Calculated properties

DFT-r2SCAN gives Cu4Pt4Au [Imm2] a heat of formation of -0.10 eV/atom.
PET-OMAD-S (machine-learned potential) predicts that intermetallic Ca2Pd6Ga [C2/m] has a heat of formation of -0.62 eV/atom.
DFT-PBEsol gives zirconium cobalt silicide (ZrCoSi) [Pnma] a heat of formation of -0.94 eV/atom.
DFT-r2SCAN predicts that intermetallic LaYAgZn [F-43m] has a heat of formation of -0.30 eV/atom.
DFT-r2SCAN predicts that intermetallic Co2AgCu [I4/mmm] has a heat of formation of 0.32 eV/atom.
PET-OMat-S (machine-learned potential) predicts that intermetallic Ti2NbCu12 [I4/m] has a heat of formation of 0.00 eV/atom.
GAM predicts that calcium aluminum telluride (CaAl2Te4) [P4/nbm] has a heat of formation of -0.31 eV/atom.
MACE-MPA-0 (machine-learned potential) predicts that Y2TeS [R3m] has a heat of formation of -1.71 eV/atom.
DFT-PBEsol gives Mg2Cd8S6Te3Se [Pm] a heat of formation of -0.61 eV/atom.
DFT-PBEsol predicts that intermetallic MgZr2Pt [P4mm] has a heat of formation of -0.51 eV/atom.
LAK predicts that indium gallium scandium nitride (InGa3Sc2N6) [R3] (remark: doubtful: it includes the strain energy of another functional's geometry) has a heat of formation of -0.91 eV/atom.
DFT-r2SCAN gives calcium silver tin germanide (Ca2Ag4SnGe3) [Amm2] a heat of formation of -0.31 eV/atom.
PET-OMat-S (machine-learned potential) predicts that Mn2Pd3Ag6 [C2/m] has a heat of formation of -0.06 eV/atom.
vdW-DF-C09 predicts that intermetallic AgCu [P4/mmm] (remark: doubtful: it includes the strain energy of another functional's geometry) has a heat of formation of 0.04 eV/atom.
OFR2 gives intermetallic Sc3Sn5 [P-62m] (remark: doubtful: it includes the strain energy of another functional's geometry) a heat of formation of -0.39 eV/atom.
SOGGA gives MnFeTi3O8 [Cm] (remark: not the ground state; doubtful: it includes the strain energy of another functional's geometry) a heat of formation of -2.43 eV/atom.